DFT results

## Cd2Mn2PAs in P4mm
MACE-MPA-0 (machine-learned potential) results
E_form: -0.10 eV/atom

## CuBiBr2I2 in P2/m
vdW-DF-C09 results
remark: doubtful: it includes the strain energy of another functional's geometry
E_form: -0.73 eV/atom

## CaCdGeP2 in P63mc
SevenNet-l3i5 (machine-learned potential) results
E_form: -0.43 eV/atom

## Co2NiSi6 in Immm
PW91 results
E_form: -0.40 eV/atom

## K3NbO8 in I-42m
GGA-PBEsol results
E_form: -1.45 eV/atom

## MgCdPb2O4 in Pm
r²SCAN+rVV10 results
remark: doubtful: it includes the strain energy of another functional's geometry
E_form: -1.59 eV/atom

## ScInSi2O7 in C2
GGA-PBE results
remark: doubtful: it includes the strain energy of another functional's geometry
E_form: -2.62 eV/atom

## In3Sc2N5 in R-3m
vdW-DF-cx results
remark: doubtful: it includes the strain energy of another functional's geometry
E_form: -0.77 eV/atom